First-principles data

a-SiO2 (4.1 OH/nm²), (diisopropylamino)silane adsorbed, surface cell area 1.45 nm², p = 10 Pa by transition-state theory on HSE06-D3(BJ)//r2SCAN+rVV10 (remark: not checked against measurements; one patch of a glass that a learned potential made; the reference surface relaxed to a lower form; the slab has a lower form) -> log10 of the equilibrium fractional coverage by the intact molecule, ignoring reactions (250 °C) -5.0
NH2/NH-terminated amorphous Si3N4 (4.3 NH2/nm², 4.3 NH/nm²), dimethylbis(methylcyclopentadienyl)hafnium adsorbed on a full inhibitor layer of acetylacetone (enol) (bound by Hacac + NH2* → C5H7O2* + NH3; 3.4 per nm²), less one molecule per cell,, surface cell area 1.16 nm², p = 10 Pa by transition-state theory on HSE06-D3(BJ)//r2SCAN+rVV10 (remark: not checked against measurements; one patch of a glass that a learned potential made; the slab has a lower form; with estimated vibrations) -> log10 of the equilibrium fractional coverage by the intact molecule, ignoring reactions (250 °C) -6.4
bare W(110), Mo(CO)6 adsorbed on a full inhibitor layer of trimethylamine (bound by NMe3 → C3H8N* + ½ H2; 3.4 per nm²), 1.48 nm² cell, gas at 10 Pa by transition-state theory on rev-vdW-DF2//r2SCAN+rVV10 (remark: not checked against measurements; with estimated vibrations) -> log10 of the equilibrium fractional coverage by the intact molecule, ignoring reactions (250 °C) -9.5
bare Ru(0001) slab, RuO4 adsorbed on a full inhibitor layer of butylphosphonic acid (bound by BuPO3H2 → PC4H10O3* + ½ H2; 5.7 per nm²), less one molecule per cell,, surface cell area 1.57 nm², p = 10 Pa by transition-state theory on optB88-vdW//r2SCAN+rVV10 (remark: not checked against measurements; it binds more strongly between the inhibitors; the adsorbed precursor is ionized, so this holds only at about one per cell; the reference layer relaxed to a lower form; with estimated vibrations) -> log10 of the equilibrium fractional coverage by the intact molecule, ignoring reactions (250 °C) 0.0
amorphous Al2O3 with 7.2 OH per nm², FC6H4NH2 adsorbed, 1.11 nm² cell, gas at 10 Pa by transition-state theory on ωB97M-V//r2SCAN+rVV10 (remark: not checked against measurements; one patch of a glass that a learned potential made; the slab has a lower form) -> log10 of the equilibrium fractional coverage by the intact molecule, ignoring reactions (250 °C) -0.6
a-HfO2 (6.7 OH/nm²), pentanenitrile adsorbed, surface cell area 1.19 nm², p = 10 Pa by transition-state theory on optB88-vdW//r2SCAN+rVV10 (remark: not checked against measurements; one patch of a glass that a learned potential made) -> log10 of the equilibrium fractional coverage by the intact molecule, ignoring reactions (250 °C) -2.9
bare Mo(110), bis(ethylbenzene)molybdenum adsorbed on a full inhibitor layer of butanal (bound by butanal → C4H7O* + ½ H2; 5.9 per nm²), less one molecule per cell,, 1.54 nm² cell, gas at 10 Pa by transition-state theory on r2SCAN+rVV10 (remark: not checked against measurements; with estimated vibrations) -> log10 of the equilibrium fractional coverage by the intact molecule, ignoring reactions (250 °C) -8.8